HSE12s run on TaPd6Sb in P4/mmm finished: mean atomic volume = 15.6 Å^3/atom
HSE06+D3(BJ) run on TiMoS2Se2 in P3m1, +3% uniaxial strain along [11-20] finished: mean atomic volume = 18.8 Å^3/atom